{"compound": "CaPd4Al", "space_group": "P6/mmm", "method": "r²SCAN", "E_f [eV/atom]": -0.7}
{"compound": "Sc23GdTe12S24", "space_group": "Pmm2", "method": "r2SCAN+rVV10", "E_f [eV/atom]": -1.9}
{"compound": "MnFe4Hg", "space_group": "Cmcm", "method": "r²SCAN", "E_f [eV/atom]": 0.1}
{"compound": "TiCoPtGa intermetallic", "space_group": "F-43m", "method": "r²SCAN", "E_f [eV/atom]": -0.7}
{"compound": "thorium nitride Th35N36", "space_group": "P4/mmm", "method": "r²SCAN", "E_f [eV/atom]": -1.7}
{"compound": "Hf2GeO6", "space_group": "C2/c", "method": "PBE0", "E_f [eV/atom]": -3.0}
{"compound": "strontium copper oxide SrCu2O2", "space_group": "C2/m", "method": "r²SCAN", "E_f [eV/atom]": -1.5}
{"compound": "zirconium arsenide Zr12As13", "space_group": "P-3m1", "method": "r²SCAN", "E_f [eV/atom]": -1.3}